Calculated properties

GeSi3O8 (P3); DFT-PBEsol; volume: 16.3 Å³/atom